Simulation summary

Experiment gives TiAl3 (I4/mmm) a formation enthalpy of -146.44 kJ/mol (298 K).
Q: What does DFT-r2SCAN give for D019 TiAl3?
A: The formation energy from the elements is -0.35 eV atom⁻¹.

Task: estimate the DFT-r2SCAN result for Ge6 Ti2 W1 (C222).
Answer: elastic stiffness constant C11 287 GPa, elastic stiffness constant C12 57.9 GPa, elastic stiffness constant C13 67.3 GPa, elastic stiffness constant C22 287 GPa, elastic stiffness constant C23 62.4 GPa and elastic stiffness constant C33 375 GPa